First-principles data

W at the Σ3 (112)[1-10] symmetric tilt grain boundary in fcc Ir, substituting for Ir, 5.52 solute atoms per nm² by r²SCAN (remark: the solute's site lies off the boundary plane) -> nearest-neighbor W-Ir distance (shortest) 2.64 Å, shortest W–W interatomic distance 2.72 Å, Q_Bader of solute W 1.16 e, GB expansion along the plane normal, referenced to the clean GB 0.04 Å